Calculated properties

compound, system, method, remark, result
clean GaP(110) surface, "reaction SbH3(g) → SbH2* + H* (dissociative adsorption; SbH2 goes to the Ga atom and H to the P atom) at two bonded surface atoms (bare Ga and bare P), calculated in a cell of 1.25 square nanometers", RPBE//r2SCAN+rVV10, not checked against measurements, adsorption energy E_ads of the reactant (negative = exothermic) -0.09 eV; product energy relative to the isolated reactants -0.49 eV
AlN(10-10) with adsorbed NH2 (one per top Al) and H (one per top N), "reaction N-AlMe2* + NH2 → N-AlMe(NH2)* + Me (ligand's substitution by a radical; following N-H* + AlMe3 → N-AlMe2* + CH4; the grafted Al is bonded to one N and one NH2 of the surface), cell cross-section 0.93 nm² parallel to the surface", RPBE//r2SCAN+rVV10, not checked against measurements, "E_ads before reaction (negative = bound) 0.01 eV; reaction energy ΔE, separated reactants → separated products -1.16 eV; reaction energy from separated reactants to adsorbed products, before desorption -1.08 eV; desorption energy of the gaseous product -0.08 eV"
"Si0.5Ge0.5(100) with OH on the Si end and H on the Ge end of every dimer, alternating sides along the dimer row", "reaction O-H* + ZnEt2 → O-ZnEt* + C2H6 (first ligand exchange), cell cross-section 1.22 nm² parallel to the surface", r2SCAN+rVV10, not checked against measurements; one random arrangement of the alloy, "E_ads before reaction (negative = bound) -0.83 eV; reaction energy ΔE, separated reactants → separated products -1.46 eV; reaction energy from separated reactants to adsorbed products, before desorption -1.71 eV; desorption energy of the gaseous product 0.25 eV"
H-terminated 4H-SiC(000-1) (one H per surface C atom), "etch step (*Si)3CH + NF2(g) → (*Si)3C• + NHF2(g) (NF2• taking H), computational cell spanning 0.98 nm² in the surface plane", HSE06-D3(BJ)//r2SCAN+rVV10 with a ωB97M-V cluster correction, not checked against measurements; its electronic state is in doubt; on the hexagonally stacked one of this polytype's two terraces, adsorption energy E_ads before reaction (negative = exothermic) -0.12 eV
β-Si3N4(0001) at 6.0 Si-H/nm² plus 6.0 NH/nm², "etch step (*N)2(*NH)SiH + H2O(g) → (*N)2SiH(OH)···*NH2 (H2O adding across the Si-N back bond (to *NH)), computational cell spanning 1.50 nm² in the surface plane", HSE06-D3(BJ)//r2SCAN+rVV10 with a ωB97M-V cluster correction, not checked against measurements, adsorption energy E_ads before reaction (negative = exothermic) -0.37 eV; ΔE (separated reactants → product) 0.56 eV
"H-passivated Si(100)-(2×1), each dimer atom bonded to one H", "reaction Si-H* + Sb(OEt)3 → Si-Sb(OEt)2* + EtOH (ligand exchange on a hydrogen-ended surface), cell cross-section 1.18 nm² parallel to the surface", r2SCAN+rVV10, not checked against measurements, "E_ads before reaction (negative = bound) -0.59 eV; reaction energy ΔE, separated reactants → separated products -0.28 eV; reaction energy from separated reactants to adsorbed products, before desorption 0.13 eV"
α-cristobalite SiO2(101) with 4.9 single silanols per nm², "reaction O-GaMe2* + N2O → O-GaMe(OMe)* + N2 (oxidant's insertion; following O-H* + GaMe3 → O-GaMe2* + CH4; the grafted Ga is bonded to one O and one OH of the surface), 1.63 nm² cell", HSE06-D3(BJ)//r2SCAN+rVV10, not checked against measurements, adsorption energy E_ads of the reactant (negative = exothermic) -0.26 eV; overall reaction energy ΔE (isolated reactants → isolated products) -2.91 eV; reaction energy from isolated reactants to adsorbed products (before desorption) -3.05 eV; desorption energy of the gas-phase product 0.13 eV
H-Ge(111) surface with each top Ge atom singly terminated, "etch step (*Ge)GeI3 + H(g) → *Ge• + GeHI3(g) (H• breaking the last Ge-Ge back bond), computational cell spanning 1.25 nm² in the surface plane", RPBE//r2SCAN+rVV10, not checked against measurements, adsorption energy E_ads before reaction (negative = exothermic) 0.09 eV
hydroxylated wurtzite ZnO(0001) with 5.6 bridging OH/nm², "reaction O-SnI3* + H2O → O-SnI2(OH)* + HI (co-reactant's ligand exchange; following O-H* + SnI4 → O-SnI3* + HI; the grafted Sn is bonded to two O of the surface; one surface proton has also moved), cell cross-section 1.08 nm² parallel to the surface", r2SCAN+rVV10, not checked against measurements; the polar slab has an unscreened field, "E_ads before reaction (negative = bound) -1.37 eV; energy of the separated products relative to the separated reactants, at the best site found 0.96 eV"
hydroxylated bixbyite Y2O3(111) with 3.1 bridging OH/nm², "reaction O-H* + AlMe3 → O-AlMe2* + CH4 (first ligand exchange), cell cross-section 1.94 nm² parallel to the surface", rev-vdW-DF2//r2SCAN+rVV10, not checked against measurements, "E_ads before reaction (negative = bound) -2.38 eV; reaction energy ΔE, separated reactants → separated products -1.84 eV; energy of the separated products relative to the separated reactants, at the best site found -2.54 eV; reaction energy from separated reactants to adsorbed products, before desorption -2.00 eV; desorption energy of the gaseous product 0.16 eV"
amorphous AlOF model, "ligand transfer F* + Ga(CH3)3 → CH3* + GaF(CH3)2, which hands CH3 to a top Al atom (originally bonded to 4 F and 2 O), simulation cell with a 1.39 nm² cross-section parallel to the surface", ωB97M-V//r2SCAN+rVV10, not checked against measurements; one site of one small amorphous model; the starting site has a lower form, "E_ads before reaction (negative = bound) -0.92 eV; reaction energy from the separated reactants to the adsorbed products, before desorption -0.21 eV"
hydroxylated rutile SnO2(110) with 4.7 terminal OH and 4.7 bridging OH per nm², "reaction O-InCl2* + H2O → O-InCl(OH)* + HCl (co-reactant's ligand exchange; following O-H* + InCl3 → O-InCl2* + HCl; the grafted In is bonded to one O and one OH of the surface), cell cross-section 1.29 nm² parallel to the surface", r2SCAN+rVV10, not checked against measurements; sensitive to the slab's thickness, "E_ads before reaction (negative = bound) -1.01 eV; energy of the separated products relative to the separated reactants, at the best site found 0.50 eV; reaction energy from separated reactants to adsorbed products, before desorption 0.13 eV"